Computed values

r2SCAN predicts that Cl bound to the Mo vacancy in MoSi2 (molybdenum disilicide) (I4/mmm, no. 139) (remark: not checked against measurements) has a log₁₀ cv for 50% Cl trapping at 100 °C (cv in vacancies per host atom) of -79.0, a log₁₀ cv for 50% Cl trapping at 400 °C (cv in vacancies per host atom) of -43.7 and a log₁₀ cv for 50% Cl trapping at 800 °C (cv in vacancies per host atom) of -27.3.

r2SCAN+rVV10 on rescaled r2SCAN geometries predicts that Cl at a vacancy trap site in V (vanadium) (Im-3m, no. 229) (remark: not checked against measurements; run without spin, though r2SCAN would give the crystal moments) has a log₁₀ cv for 50% Cl trapping at 100 °C (cv in vacancies per host atom) of -35.2, a log₁₀ cv for 50% Cl trapping at 400 °C (cv in vacancies per host atom) of -20.2 and a log₁₀ cv for 50% Cl trapping at 800 °C (cv in vacancies per host atom) of -13.2.

r2SCAN+rVV10 on rescaled r2SCAN geometries gives Cl bound to the B vacancy in ZrB2 (zirconium diboride) (P6/mmm, no. 191) (remark: not checked against measurements) a log₁₀ cv for 50% Cl trapping at 100 °C (cv in vacancies per host atom) of -88.6, a log₁₀ cv for 50% Cl trapping at 400 °C (cv in vacancies per host atom) of -49.5 and a log₁₀ cv for 50% Cl trapping at 800 °C (cv in vacancies per host atom) of -31.4.